First-principles data

Task: estimate the LAK + Boltzmann transport with a constant relaxation time result for Lu5Ni2In4 [Pbam, #55] (r2SCAN-relaxed structure, c < a < b) (remark: the same calculation in r2SCAN missed its lab check on Hall coefficients for a constant mean free path; so anisotropic that a polycrystal's value can lie far from the mean).
Answer: ordinary weak-field Hall coefficient at 295 K (negative if electron-like) (field along a) -1.34 ×10⁻¹⁰ m³/C, ordinary weak-field Hall coefficient at 295 K (negative if electron-like) (field along b) 2.17 ×10⁻¹⁰ m³/C, ordinary weak-field Hall coefficient at 295 K (negative if electron-like) (field along c) -3.91 ×10⁻¹⁰ m³/C and ordinary weak-field Hall coefficient at 295 K (negative if electron-like) (averaged over directions) -1.03 ×10⁻¹⁰ m³/C

Q: What does LDA give for wurtzite AlN with Mg on 25% of the cation sites and Ta on 12.5% of the cation sites ((0001) film at +2% biaxial strain, one quasi-random Al30Mg12Ta6N48 cell) (remark: the same calculation in HSE06 missed its lab check)?
A: The calculated band gap (counting any defect levels) is 1.69 eV.

Task: estimate the PW6B95-D3(BJ)//ωB97X-D3(BJ) result for the gas-phase oxidative addition Pt(CH3)2(cod) + Si2H6 → Pt(SiH3)2(CH3)2(cod) (cod: 1,5-cyclooctadiene) (remark: the same calculation in ωB97M-V missed its lab check on transition metals' reaction enthalpies).
Answer: reaction enthalpy at 298 K -36.5 kJ/mol

Task: estimate the rev-vdW-DF2 result for the band of the bend of OH bonded to In and Zn (mixed with the bend of OH bonded to two Zn; the lower in wavenumber of 2 such; one mode per cell) on amorphous InGaZnO4 with a surface OH density of 6.9 nm⁻² (cell covering 1.2 square nanometres) (remark: such values missed their lab check in r2SCAN+rVV10; one small patch, and a learned potential made the glass).
Answer: harmonic wavenumber 676 cm-1